## clean TiN(100), reaction Ru(C6H6)(chd) → Ru(chd)* + C6H6* (Ru(C6H6)(chd) = (benzene)(1,3-cyclohexadiene)ruthenium) at a full inhibitor layer of acetylacetone (enol) (bound by Hacac → C5H7O2* + ½ H2; 3.4 per nm²), less one molecule per cell,, supercell area of 1.78 nm²
optB88-vdW//r2SCAN+rVV10 results
remark: not checked against measurements; from a constrained structure, not a true saddle; its electronic state is in doubt
surface reaction barrier starting from the adsorbed state: 1.51 eV

## α-cristobalite SiO2 cut along the (101) plane and hydroxylated to 4.9 Q³ Si–OH groups per nm², etch step (*O)2(*S)SiF + HCl(g) → (*O)2SiClF + *SH (HCl breaking the Si-S back bond; S in place of one of the site's O neighbours), in-plane cell area of 1.63 nm²
HSE06-D3(BJ)//r2SCAN+rVV10 results
remark: r2SCAN+rVV10 missed its lab check on barriers
E_act (adsorbed reactants → TS): 1.33 eV
TS energy relative to isolated reactants: 1.00 eV
backward activation energy Ea,b: 0.36 eV
largest energy rise from any state to a later one on the reaction profile (overall barrier): 1.33 eV

## uncovered Mo(110) surface, reaction InMe3 → InMe2* + Me* (dissociative adsorption), surface supercell of 1.12 nm²
r2SCAN+rVV10 results
remark: this method missed its lab check on barriers; no saddle was found
Ea (relative to the path's starting point): 0.00 eV

## otherwise H-covered 4H-SiC(000-1) with bilayer steps, reaction Br* + H* → HBr(g) (recombinative desorption) at two neighbouring atoms of a step's edge (Si-Br and Si-H), 2.62 nm² cell
ωB97M-V//r2SCAN+rVV10 results
remark: r2SCAN+rVV10 missed its lab check on barriers; a spin crossing wasn't calculated; the saddle may be that of another motion
activation energy: 4.42 eV
Ea,rev (from adsorbed products): 0.03 eV

## β-Si3N4(0001) with 6.0 OH and 6.0 NH per nm², carrying the product of O-H* + Ru(EtCp)2 → O-Ru(EtCp)* + EtCpH, reaction Ru(EtCp)* + H2 → RuH(EtCp)* + H* (with that H on an atom that held the fragment), supercell area of 1.50 nm²
rev-vdW-DF2//r2SCAN+rVV10 results
remark: not checked against measurements; includes a rearrangement of the surface; the slab has a lower form
surface reaction barrier starting from the adsorbed state: 1.03 eV

## bare monoclinic ZrO2(-111), reaction Hf(NMe2)4 → Hf(NMe2)3* + NMe2* (dissociative adsorption), 1.33 nm² cell
ωB97M-V//r2SCAN+rVV10 results
remark: r2SCAN+rVV10 missed its lab check on barriers; a higher saddle may lie on the way
barrier height referenced to the adsorbed state: 0.91 eV
ETS relative to separated reactants: -3.20 eV
ΔE‡_rev: 0.29 eV

## OH-terminated amorphous HfO2 (6.7 OH nm⁻²), reaction SiMe3(NHSiMe3) → SiMe3* + NHSiMe3* (SiMe3(NHSiMe3) = hexamethyldisilazane), supercell area of 1.19 nm²
rev-vdW-DF2//r2SCAN+rVV10 results
remark: r2SCAN+rVV10 missed its lab check on barriers; one patch of a glass that a learned potential made
surface reaction barrier starting from the adsorbed state: 1.34 eV
ETS relative to the separated reactants: 0.41 eV

## Si(111) with one H on each top Si atom, etch step (*Si)3SiCl + Cl2(g) → (*Si)2SiCl2 + *SiCl (Cl2 breaking the Si-Si back bond), cell area 1.15 nm²
r2SCAN+rVV10 results
remark: this method missed its lab check on barriers; a lower path may exist
E(TS) − E(adsorbed state): 1.01 eV
transition state energy with respect to the separated reactants: 0.78 eV
effective activation energy Ea,eff (largest uphill climb from any state to a later one): 1.01 eV